First-principles data

HISS run on UCo5Si3 in No. 123 finished: net spin moment = 0.99 μ_B/atom
HSE06 run on RhBiSe in No. 198, +3% (111) biaxial strain, out-of-plane dimension fixed finished: mean distance to the closest neighbouring atom = 2.633 Å, smallest first-neighbour distance of selenium = 2.580 Å, longest Se–X distance (X = first-shell neighbor) = 2.771 Å
MACE-MPA-0 (machine-learned potential) run on Ga2Al4N3As3 in P3m1 finished: G_Hill = 32.30 GPa, Young's modulus (Voigt–Reuss–Hill average) = 86.69 GPa, second-order elastic constant C11 = 122.8 GPa, second-order elastic constant C12 = 75.60 GPa, second-order elastic constant C13 = 62.87 GPa, second-order elastic constant C33 = 181.9 GPa
BEEF-vdW run on Sn4Si9C in No. 8, uniaxially strained by -0.8% along [001] finished: computed band gap = 0.00 eV
PBEsol run on Mg3S2Te in No. 186 finished: E_f = -1.17 eV atom⁻¹
r²SCAN run on Sr3Nb2O8 in No. 166 finished: atomic volume = 15.7 Å³ per atom
r²SCAN run on Pt2Co3Ni2Al7 in No. 10 finished: mean density of states in a window of roughly ±0.4 eV centred on E_F = 0.287 states/eV per atom, spin polarisation near the Fermi level = 2.17 %, largest single-site spin moment (m_max) = 1.173 μ_B
PBEsol run on AgCuF6 in P312, +3.6% shear strain between [1-100] and [0001] finished: R at 589 nm = 55.07 %, n at 589 nm = 1.412, Im(ñ) at 589 nm = 2.598, n at 193 nm = 0.926, Im(ñ) at 193 nm = 0.140
BEEF-vdW run on C3ClBrTe3 in No. 14, at 4 GPa finished: atomic volume = 23.3 Å³ per atom
MACE-MPA-0 (machine-learned potential) run on Na2LiSbS4 in No. 82, I-4 ordered phase, 33% dissimilar pairs (remark: doubtful: it relaxed to a cell whose proportions differ from the given one's by over 8%) finished: atomic volume = 25.0 Å³ per atom
RPA@r2SCAN run on AsSCl in No. 2 (remark: doubtful: it includes the strain energy of another functional's geometry) finished: E_f = -0.48 eV atom⁻¹
MS2 run on MgCd4S4Te in No. 119 (remark: doubtful: it includes the strain energy of another functional's geometry) finished: E_f = -0.74 eV atom⁻¹